[MS0] CrV2MoO6 in R3 (remark: doubtful): net moment = 0.04 μB per atom
[DFT (r2SCAN)] hexagonal Ba3Mn2O3S4 in P63: net moment = 0.50 μB per atom